Calculated properties

Task: estimate the r2SCAN result for delafossite AgScO2 (space group R-3m).
Answer: electronic dielectric permittivity εel (r2SCAN meta-GGA) 5.38

Task: estimate the r2SCAN result for RhSnSbO6 (space group Pc).
Answer: electronic dielectric permittivity εel (r2SCAN meta-GGA) 6.01